First-principles data

crystal & space group & case & method & mean outward shift of the defect site's first shell of neighbours [Å] & largest shift of a host atom [Å] \\
\hline
ordered Hg$_{0.5}$Zn$_{0.5}$O & P3m1 & neutral O-site vacancy ($\mathrm{V_{O}}$) (4-fold site), supercell size: 36 atoms & GGA-PBE & 0.047 & 0.596 \\
TaNbCN & Pm & neutral Ta vacancy (site 1 of 3), 24-atom cell & GGA-PBEsol & 0.009 & 0.155 \\